r2SCAN+rVV10 run on Mg2TeSe (R3m) (remark: without LO-TO splitting) finished: top zone-centre optical mode = 304 cm-1